First-principles data

| compound | symmetry | system | functional | result | experimental value |
|---|---|---|---|---|---|
| MgLaNS | R3m | - | PBEsol | static dielectric constant 21.9 | - |
| HgTe (mercury(II) telluride) | P4_2/mnm | biaxially strained by +0.5% in the (001) plane | r²SCAN+rVV10 | energy relative to the unstrained cell 0.258 meV/atom; mean in-plane stress, positive in tension 0.237 GPa | - |
| Ni2Cu3Al3 | P-62m | - | PBEsol | elastic constant C33 230.0 GPa; elastic constant C44 82.45 GPa; Poisson's ratio (Hill average) 0.293; longitudinal speed of sound in a polycrystal 6.162 km/s; transverse speed of sound in a polycrystal 3.336 km/s; elastic Debye temperature 480.8 K | - |
| beta-beryllium monoxide | - | +4.5% strain along [100], no Poisson relaxation | PBEsol | lowest optical phonon at the zone centre (negative if imaginary) 196.4 cm⁻¹; mean electronic relative permittivity 3.061; long-wavelength refractive index (mean over directions) 1.750 | unstrained BeO (alpha, P63mc): electronic permittivity 3 (300 K, approximate); unstrained BeO (hexagonal, P63mc): refractive index 1.72 (at 589 nm) |
| YCu2Al | R-3m | - | MS-B86bl | density of states within about 0.2 eV of the Fermi level 0.412 states/eV per atom; mean Fermi velocity 6.292 10⁵ m/s | - |
| Y2CuAgSn | Amm2 | at 4 GPa | HSE06 | volume 21.6 Å³/atom | - |
| MgPdCuGa | F-43m | at the lattice parameters of MgPdCuSi | HSEsol | calculated band gap 0.00 eV | - |
| Ca5OSe4 | I-4m2 | - | r2SCAN | lowest optical phonon at the zone centre (negative if imaginary) 29.41 cm⁻¹ | - |